First-principles data

Crystal; Symmetry; System; Method; Remark; Result
Ru7Pt; P4/mmm; -; vdW-DF; doubtful: it includes the strain energy of another functional's geometry; formation energy per atom 0.53 eV/atom
SnO2; -; sheet, +1% uniaxial strain in its plane, at right angles to a shortest lattice vector; rSCAN; -; effective mass of electrons 0.35 m_e